Simulation summary

Crystal & Space group & Case & Theory & Remark & Result \\
\hline
Ta2AlC & P63/mmc & Rh on Al's site & PBEsol on r²SCAN geometries & not checked against measurements & solution energy (against bulk Rh and bulk Al) 0.39 eV \\
interstitial La in amorphous CaMgSi$_2$O$_6$ & - & charge +1, Fermi level at mid-gap, mean over cells' lowest sites & DD-PBE0 on r²SCAN geometries & not checked against measurements; a learned potential made the glass & solution energy (against a free La atom) -6.72 eV \\
tetragonal Nb$_4$N$_3$ & I4/mmm, tetragonal & substitutional Pd impurity at the N site (Pd$_\text{N}$), the lowest of the inequivalent sites & optB86b-vdW on r²SCAN geometries & not checked against measurements & solution energy (against bulk Pd and N2) 6.77 eV \\
trigonal Ta$_2$N & P$\bar{3}$1m, trigonal & substitutional Na impurity at the Ta site (Na$_\text{Ta}$), rich limits set by the pure elements or spontaneous vacancies, ignoring other compounds & RPBE on r²SCAN geometries & not checked against measurements & solution energy (Ta-rich, Na from bulk Na) 2.39 eV; solution energy (N-rich, Na from bulk Na) 1.21 eV \\
Pd2Si & P-62m & Cu on Si's site, the lowest of the inequivalent sites & optB86b-vdW on r²SCAN geometries & not checked against measurements & solution energy (against bulk Cu and bulk Si) 1.68 eV \\
tetragonal MoSi$_2$ & I4/mmm, tetragonal & substitutional vanadium impurity at the Mo site, rich limits set by the pure elements or spontaneous vacancies, ignoring other compounds & r2SCAN & not checked against measurements; may not be converged with the cell's size & solution energy (Mo-rich, V from bulk V) 0.13 eV; solution energy (Si-rich, V from bulk V) -1.28 eV \\
RhAl & Pm-3m & Mg on Al's site & optB86b-vdW on r²SCAN geometries & not checked against measurements & solution energy (against bulk Mg and bulk Al) 0.47 eV \\
interstitial Rh in amorphous GeSe & - & charge +1, Fermi level at mid-gap, mean over cells' lowest sites & r2SCAN & not checked against measurements; a learned potential made the glass & solution energy (against bulk Rh) -0.88 eV; solution energy (against a free Rh atom) -6.29 eV \\